Simulation summary

| Formula | Space group | Theory | Second-order elastic constant C44 [GPa] | Second-order elastic constant C55 [GPa] | Second-order elastic constant C66 [GPa] | Second-order elastic constant C15 [GPa] | Second-order elastic constant C25 [GPa] | Second-order elastic constant C35 [GPa] |
|---|---|---|---|---|---|---|---|---|
| Hg3ZrSe2Cl6 | P21/c, no. 14 | r2SCAN+rVV10 | 11.5 | 12.2 | 14.2 | -3.0 | -9.6 | 4.0 |